Computed values

monoclinic HfO2 (space group P21/c), Ca on Hf's site next to Zr on Hf's site, charge -2, atom: Zr with 7 O at 1.96 to 2.30 Å, part of the defect
functional: HSE06 ΔSCF on r2SCAN geometries
remark: such values missed their lab check, which had only other elements
Zr 3d XPS chemical shift vs. Zr on the Hf site (q = 0): -0.62 eV

amorphous In-Zn oxide (In:Zn = 1:3), O atom (bonded to 2 In and 2 Zn; 3.40 Å from the defect) at interstitial H (charge -1; as H on metal; nearest metals Zn at 1.6 Å, Zn at 2.4 Å, Zn at 2.4 Å, Zn at 2.7 Å and Zn at 3.2 Å)
functional: LAK on r2SCAN geometries
remark: such values missed their lab check; a learned potential made the glass; usually not the lowest form at this charge; includes a lasting rearrangement of the glass
C_Q (e²qQ/h) of ¹⁷O: 2.44 MHz

cubic AlIr (space group Pm-3m, #221), V_Al–Ar complex, Ar next to 8 Ir and 6 Al
functional: r2SCAN
remark: the real crystal is probably full of vacancies, unlike this ideal one
Ar LVM energy (lowest of 3 modes, fixed host): 35 meV
second-lowest of the three local vibrational mode energies of Ar (host atoms fixed): 35 meV
vibrational quantum hν of Ar in a rigid host (stiffest of three modes): 35 meV

clean β-Ga2O3(010) surface, C atom (bonded to H, O and 2 C) of intact adsorbed iPrOH, coverage 0.73 per nm²
functional: r2SCAN on r2SCAN+rVV10 geometries
remark: the surface is metastable, as it has a lower form
ground-state Bader charge of C: 0.43 e
Bader charge of C with the core hole (hole charge included): -0.57 e
ΔN_Bader of the adsorbate (core-hole state minus ground state, overestimates charge transfer): 0.14

(0001)-oriented hexagonal La2O3 with a hydroxylated surface carrying 10.0 OH sites per nm², C atom (in C12H29N3Ta; bonded to 2 H, N and C; 2.4 Å above the adsorbate-free surface's top heavy atom; one of 3 alike) of the adsorbed product of the step O-H* + Ta(NtBu)(NEt2)3 → O-Ta(NtBu)(NEt2)2* + HNEt2, coverage 0.83 per nm²
functional: PBEsol ΔSCF on r2SCAN+rVV10 geometries
remark: not checked against measurements; one of several forms of this termination; the surface is metastable, as it has a lower form; the product may have lower forms; a little less sure, as it converged slowly
core-level C 1s binding-energy shift (relative to C bonded to 2 H, N and C in gaseous Ta(NtBu)(NEt2)3, a mean over 6 such atoms): -1.44 eV

corundum (Al2O3), Mo at an interstitial site (Mo_i), net spin 2 μB at charge +4 and 3 μB at charge +3
functional: HSE06
remark: the same atoms are lower as another defect; an unsure charge correction
ΔQ (+4/+3): 0.98 amu^½ Å
max. atomic displacement, +4/+3: 0.09 Å

cubic Al2Pt (space group Fm-3m, #225), Zn replacing Pt (Zn_Pt)
functional: r2SCAN
Bader charge on Zn: -2.50 e
Zn site moment, m(Zn): 0 μB
relaxation volume ΔV_rel: 0.2 Å^3
minimum Zn-Al distance: 2.58 Å

ZnF2(110) facet, ligand transfer F* + AlCl(CH3)2 → CH3* + AlFCl(CH3), which hands CH3 to a top Zn atom (originally bonded to 5 F; already with 1 CH3 in place of as many F), 1.65 nm² cell
functional: RPBE//r2SCAN+rVV10
remark: r2SCAN+rVV10 missed its lab check on barriers; a higher saddle may lie on the way; a lower path may exist; other bonds change too; the barrier may be largely the molecule's release from another site; the ligand ends on another atom
max_(i<j) (Ej − Ei) along the reaction path, including desorption: 1.82 eV